- ZnPt2Y4 (R-3m, No. 166): r²SCAN ⟨V_Bader⟩(Y) 17.0 Å3, ⟨V_Bader⟩(Pt) 38.4 Å3, ⟨V_Bader⟩(Zn) 22.7 Å3
- HfTiPd4 (C2/m): r²SCAN ⟨V_Bader⟩(Hf) 12.5 Å3, ⟨V_Bader⟩(Ti) 10.0 Å3, ⟨V_Bader⟩(Pd) 18.4 Å3
- Pt2La6N (P21/c, No. 14): r²SCAN ⟨V_Bader⟩(La) 28.2 Å3, ⟨V_Bader⟩(Pt) 35.5 Å3, ⟨V_Bader⟩(N) 15.1 Å3
- Y3Ru4Ga4 (Immm): r²SCAN ⟨V_Bader⟩(Y) 15.1 Å3, ⟨V_Bader⟩(Ru) 21.8 Å3, ⟨V_Bader⟩(Ga) 17.7 Å3
- Ag2HgSnTe4 (I-42m): r2SCAN+rVV10 ⟨V_Bader⟩(Ag) 25.3 Å3, ⟨V_Bader⟩(Hg) 30.0 Å3, ⟨V_Bader⟩(Sn) 26.8 Å3, ⟨V_Bader⟩(Te) 39.8 Å3
- Zn5Au3Ba2 (Ibam, No. 72): r²SCAN ⟨V_Bader⟩(Ba) 25.8 Å3, ⟨V_Bader⟩(Au) 28.0 Å3, ⟨V_Bader⟩(Zn) 17.7 Å3
- AlGa2Ag4 (P-1, No. 2): r²SCAN ⟨V_Bader⟩(Ag) 18.1 Å3, ⟨V_Bader⟩(Ga) 16.3 Å3, ⟨V_Bader⟩(Al) 12.3 Å3
- CoHoC2 (Amm2, No. 38): r²SCAN ⟨V_Bader⟩(Ho) 13.8 Å3, ⟨V_Bader⟩(Co) 12.2 Å3, ⟨V_Bader⟩(C) 10.4 Å3
- RhNiLa4 (P21/m, No. 11): r²SCAN ⟨V_Bader⟩(La) 28.4 Å3, ⟨V_Bader⟩(Ni) 27.2 Å3, ⟨V_Bader⟩(Rh) 31.9 Å3
- RuNi3Ca2P4 (P-4m2, No. 115): r²SCAN ⟨V_Bader⟩(Ca) 12.0 Å3, ⟨V_Bader⟩(Ni) 12.3 Å3, ⟨V_Bader⟩(Ru) 17.1 Å3, ⟨V_Bader⟩(P) 17.1 Å3
- Ag2CuPt5 (I4/mmm, No. 139): r²SCAN ⟨V_Bader⟩(Pt) 16.6 Å3, ⟨V_Bader⟩(Cu) 9.8 Å3, ⟨V_Bader⟩(Ag) 14.7 Å3
- SnPF7 (P1, No. 1): r2SCAN+rVV10 ⟨V_Bader⟩(Sn) 20.4 Å3, ⟨V_Bader⟩(P) 2.1 Å3, ⟨V_Bader⟩(F) 12.6 Å3
- MgRuSn2 (Cmcm): r²SCAN ⟨V_Bader⟩(Mg) 6.8 Å3, ⟨V_Bader⟩(Ru) 24.2 Å3, ⟨V_Bader⟩(Sn) 24.1 Å3
- Al4FeCa (Pmma, No. 51): r²SCAN ⟨V_Bader⟩(Ca) 14.0 Å3, ⟨V_Bader⟩(Fe) 31.4 Å3, ⟨V_Bader⟩(Al) 15.3 Å3
- La3C3Cl2 (P21/c, No. 14): r²SCAN ⟨V_Bader⟩(La) 22.3 Å3, ⟨V_Bader⟩(C) 15.6 Å3, ⟨V_Bader⟩(Cl) 28.4 Å3
- CH6Br3MnP (P1, No. 1): r2SCAN+rVV10 ⟨V_Bader⟩(Mn) 12.0 Å3, ⟨V_Bader⟩(C) 13.5 Å3, ⟨V_Bader⟩(P) 8.5 Å3, ⟨V_Bader⟩(H) 7.7 Å3, ⟨V_Bader⟩(Br) 36.9 Å3
- Ti6Sb2N (P-3m1): r²SCAN ⟨V_Bader⟩(Ti) 12.5 Å3, ⟨V_Bader⟩(Sb) 28.8 Å3, ⟨V_Bader⟩(N) 11.2 Å3
- Pb6S5 (C2/m, No. 12): r2SCAN+rVV10 ⟨V_Bader⟩(Pb) 27.4 Å3, ⟨V_Bader⟩(S) 27.0 Å3
- GaZnEr (P63mc, No. 186): r²SCAN ⟨V_Bader⟩(Er) 16.6 Å3, ⟨V_Bader⟩(Zn) 18.9 Å3, ⟨V_Bader⟩(Ga) 22.4 Å3
- In3Zn3Ti2 (Pmmm, No. 47): r²SCAN ⟨V_Bader⟩(Ti) 12.3 Å3, ⟨V_Bader⟩(Zn) 17.0 Å3, ⟨V_Bader⟩(In) 21.5 Å3
- Ba2PH (P21/c): r2SCAN+rVV10 ⟨V_Bader⟩(Ba) 29.5 Å3, ⟨V_Bader⟩(P) 43.0 Å3, ⟨V_Bader⟩(H) 14.7 Å3
- C41H35FeNP2 (P1): r2SCAN+rVV10 ⟨V_Bader⟩(N) 24.1 Å3, ⟨V_Bader⟩(H) 6.6 Å3, ⟨V_Bader⟩(Fe) 9.9 Å3, ⟨V_Bader⟩(C) 11.2 Å3, ⟨V_Bader⟩(P) 9.7 Å3
- Os4CaSi2 (Cmmm, No. 65): r²SCAN ⟨V_Bader⟩(Ca) 12.4 Å3, ⟨V_Bader⟩(Os) 17.0 Å3, ⟨V_Bader⟩(Si) 15.3 Å3
- FeRh2Al8 (Immm): r²SCAN ⟨V_Bader⟩(Fe) 19.9 Å3, ⟨V_Bader⟩(Rh) 33.1 Å3, ⟨V_Bader⟩(Al) 9.3 Å3
- Ru2CaO6 (Pnma, No. 62): r²SCAN ⟨V_Bader⟩(Ca) 11.3 Å3, ⟨V_Bader⟩(Ru) 9.9 Å3, ⟨V_Bader⟩(O) 12.2 Å3
- RhLa2CaSr (P4/mmm, No. 123): r²SCAN ⟨V_Bader⟩(Sr) 35.8 Å3, ⟨V_Bader⟩(Ca) 19.9 Å3, ⟨V_Bader⟩(La) 44.1 Å3, ⟨V_Bader⟩(Rh) 45.7 Å3
- Al11RuY (C2/m, No. 12): r²SCAN ⟨V_Bader⟩(Y) 16.4 Å3, ⟨V_Bader⟩(Ru) 36.1 Å3, ⟨V_Bader⟩(Al) 14.8 Å3
- AuY4AsTe2 (P2/m, No. 10): r2SCAN+rVV10 ⟨V_Bader⟩(Y) 16.3 Å3, ⟨V_Bader⟩(Au) 36.9 Å3, ⟨V_Bader⟩(As) 34.3 Å3, ⟨V_Bader⟩(Te) 40.2 Å3
- Rb3B12H12I (R-3m, No. 166): r²SCAN ⟨V_Bader⟩(Rb) 28.9 Å3, ⟨V_Bader⟩(B) 6.8 Å3, ⟨V_Bader⟩(H) 11.4 Å3, ⟨V_Bader⟩(I) 52.2 Å3
- TiCa2Na4As4 (Cc, No. 9): r2SCAN+rVV10 ⟨V_Bader⟩(Na) 10.8 Å3, ⟨V_Bader⟩(Ca) 15.2 Å3, ⟨V_Bader⟩(Ti) 11.5 Å3, ⟨V_Bader⟩(As) 47.6 Å3
- C13H16O4S (P21, No. 4): r2SCAN+rVV10 ⟨V_Bader⟩(C) 10.3 Å3, ⟨V_Bader⟩(H) 6.3 Å3, ⟨V_Bader⟩(O) 16.2 Å3, ⟨V_Bader⟩(S) 7.1 Å3
- NiRh6Pt5 (Immm): r²SCAN ⟨V_Bader⟩(Ni) 10.2 Å3, ⟨V_Bader⟩(Rh) 13.7 Å3, ⟨V_Bader⟩(Pt) 15.7 Å3